First-principles data

| Formula | System | Method | Remark | Result |
|---|---|---|---|---|
| MoON(ad) → MoO(ad) + N(ad) on β-Mo2N(001) (Mo/N-terminated) | - | rev-vdW-DF2 | this method puts whole depositions too far uphill | energy change of the surface reaction, each species adsorbed on its own 0.26 eV |
| Σ9 (111)/(-1-15)[1-10] asymmetric tilt grain boundary in fluorite CoSi2 | - | r²SCAN | - | nearest-neighbour Co–Co spacing (minimum) 2.35 angstrom; smallest distance between an cobalt atom and any silicon atom 2.19 angstrom; nearest-neighbour Si–Si spacing (minimum) 2.41 angstrom |
| gas-phase reaction Bi(SiMe3)3 → Bi(SiMe3)2 + SiMe3 | - | a collision-limit estimate on r2SCAN-D4//PBE0-D3(BJ) | not checked against measurements | log10 of the upper-bound first-order rate constant (s⁻¹) in the high-pressure limit at 200 °C -3.5; log10 of the upper-bound first-order rate constant (s⁻¹) in the high-pressure limit at 300 °C 0.7; log10 of the upper-bound first-order rate constant (s⁻¹) in the high-pressure limit at 400 °C 3.6 |
| hydroxylated m-HfO2(-111) with 2.3 terminal and 2.3 bridging OH groups per nm² | band of the Hf-Cl stretch of Cl bonded to Hf (mixed with the skeletal bend at Hf bonded to seven O; 2 modes per cell) at the reacting site after the step O-HfCl3* + H2O → O-HfCl2(OH)* + HCl (earlier: HfCl4 binds at O-H and loses Cl as HCl), cell area 1.3 nm² | GGA-PBEsol | not checked against measurements; the product may have lower forms; less sure, as it couples to atoms that were held; rough, from few k-points | sum of the two in-plane components of the infrared intensity per cell 29 km/mol |